First-principles data

At the HSE06 level, a neutral vacant calcium site (Va_Ca) in IrRuCaSi2 in I-4m2 (25-site supercell) shows a D(E) averaged from about 0.4 eV below to about 0.4 eV above EF of 0.315 states/eV per atom.
According to PBEsol, the (10-11) face of Pt3Hf2Mg2 in R-3m (11.7 Å thick) has a specific surface energy of 1.86 J/m².
According to HSE06, a neutral vacant platinum site (Va_Pt) (site 3 of 4) in Pt9Ti2Zr in P4/mmm (24-site supercell) (remark: doubtful: the average over energy may be far from the value at the Fermi level itself, and can even change the other way) has a D(E) averaged from about 0.4 eV below to about 0.4 eV above EF of 0.336 states/eV per atom.
According to N12, a ruthenium-for-zirconium substitution (Ru_Zr) in ZrGeO4 (zirconium germanate) in C2/c (1-in-4 replacement) (remark: doubtful: it includes the strain energy of another functional's geometry) has a substitutional energy of 10.27 eV.
According to r²SCAN, HfTa3SiGe in C2 has a cell volume per atom of 16.9 Å^3/atom.
According to PBEsol+DMFT, Fe4Cr3VTa8 in P4/mmm has a largest long-lived d-shell local moment in the paramagnetic state of 0.421 μB, a highest instantaneous on-site magnetic moment of the d electrons of 1.870 μB and a m*/m_band of 1.382.
At the HSE06 level, C substituting for O (site 1 of 2) in ScAlO3 perovskite in Pnma (8.33% C) shows a cell parameter a of 5.205 Å, a cell parameter along the b axis of 7.454 Å, a c-axis lattice parameter of 4.934 Å, an average distance from the impurity site to the 4 nearest atoms of 2.143 Å and a volume change per atom of 3.479 %.
At the PBEsol level, a zinc-for-copper substitution (Zn_Cu) in CuPd6Pt in P4/mmm (1-in-4 replacement) shows a substitutional energy of -1.18 eV.
According to HSEsol, SnGa2Y3Ge in Cm has a D(E) averaged from about 0.4 eV below to about 0.4 eV above EF of 0.438 states/eV per atom and a maximum phonon frequency at Γ (simulation cell) of 259.8 1/cm.
According to PBEsol, V substituting for Nb in Zr3Ti2NbN6 in P3m1 (1 in 4) has a D(E) averaged from about 0.4 eV below to about 0.4 eV above EF of 0.388 states/eV per atom, a spin polarization near EF of 1.68 %, a total spin magnetic moment of the cell of 0.635 μB and a maximum site-projected spin moment of 0.663 μB.
According to PBEsol, a tellurium-for-sulfur substitution (Te_S) in tavorite FeLiSO4F in P-1 (1-in-4 replacement) has a substitutional energy of 1.58 eV.
According to r²SCAN, Ni2NbSi2 in I4/mmm has a ΔEf of -0.60 eV per atom.
According to PBEsol, the (010) face of VAgCs2S4 in Fddd (10.5 Å thick) has an ionisation energy of 4.51 eV.
According to MS-B86bl, a 2D slab of VTaSnS6 in Cm (layer count 1) (remark: doubtful: the average over energy may be far from the value at the Fermi level itself, and can even change the other way) has a D(E) averaged from about 0.2 eV below to about 0.2 eV above EF of 0.127 states/eV per atom.
At the PBEsol level, the (101) face of Ag2HgI4 (silver tetraiodomercurate) in I-42m (5.7 Å thick) shows an ionisation energy of 5.83 eV.
At the PET-OMAD-S (machine-learned potential) level, a neutral vacant lead site (Va_Pb) (site 2 of 3) in Sn3CdPb3Te7 in P1 (pure-element reservoirs, 28-atom supercell) shows an energy of formation of 1.09 eV.
At the HSE06 level, Al substituting for Ni in Na2NiO2 in Immm (under -0.5% of biaxial strain in the (100) plane (on the ordered crystal's own axes), 25% Al) (remark: doubtful) shows a computed maximum gap around the Fermi energy of 0.882 eV.
At the mBEEF level, a zinc-for-chromium substitution (Zn_Cr) in NbCrBa2O6 in Fm-3m (1-in-4 replacement) (remark: not the ground state) shows a total spin magnetic moment of the cell of 8 μB and a maximum site-projected spin moment of 2.630 μB.
According to HSE03, a neutral vacant strontium site (Va_Sr) in Ag4PdSr in P-6m2 (36-site supercell) has a D(E) averaged from about 0.4 eV below to about 0.4 eV above EF of 0.240 states/eV per atom.
According to AM05, a sulfur-for-chlorine substitution (S_Cl) in Cs2NaFeCl6 (cesium sodium iron chloride) in I4/mmm (1-in-18 replacement) (remark: doubtful: it includes the strain energy of another functional's geometry) has a substitutional energy of 2.11 eV.
According to PBEsol, Mg2Hg4S2Te3Se in Cm has a computed bandgap energy of 0.00 eV.
At the PBEsol level, the (100) surface of AgCu2Al2 in P4/mbm (10.7 Å film) shows a specific surface energy of 1.28 J/m².
According to PBEsol, a neutral vacant gallium site (Va_Ga) in AlGa2YN4 in Pmm2 (pure-element reservoirs, 32-atom supercell) has an energy of formation of 6.81 eV.
At the r²SCAN+D3(BJ) level, a 2D slab of TiZrHfS6 in Cm (thickness of 2 layers) shows an ionisation energy of 6.51 eV.
According to PET-OMAD-S (machine-learned potential), Au2RhBa5 in Pbam has a cell volume per atom of 35.1 Å^3/atom.
According to rev-vdW-DF2, the neutral hydrogen interstitial (H_i) in Hf4C3S in R-3m (32-site supercell) has a D(E) averaged from about 0.4 eV below to about 0.4 eV above EF of 0.245 states/eV per atom.
At the r²SCAN level, a boron-for-carbon substitution (B_C) in α-yttrium dicarbide (1-in-16 replacement) shows a substitutional energy of 0.54 eV.
At the HSE03 level, the (101) face of Fe2ThGe2 in I4/mmm (11.3 Å thick) (remark: doubtful: it includes the strain energy of another functional's geometry) shows a specific surface energy of -0.64 J/m².
At the PBEsol level, the (100) face of Mo2Ti3WC6 in C2/m (9.2 Å thick) shows a specific surface energy of 3.29 J/m².
At the MS1 level, the (010) face of ZnHgS2 in Pmn2_1 (8.0 Å thick) shows an ionisation energy of 5.82 eV.
At the optPBE-vdW level, the (100) surface of Mg2Cd3Se2Te3 in I-4m2 (6.7 Å film) (remark: doubtful: it includes the strain energy of another functional's geometry) shows a specific surface energy of 0.41 J/m².
At the HSE06 level, a neutral Al vacancy (next to 3 As and 1 P) in In2Al3PAs4 in R3m (40-atom cell) (remark: doubtful: the moment doesn't fit the electron count, so bands are partly filled on this k-mesh) shows a computed maximum gap around the Fermi energy of 0.524 eV, a computed E_LUMO − E_HOMO of 0.000 eV, a total spin magnetic moment of the cell of 2 μB and a maximum site-projected spin moment of 0.309 μB.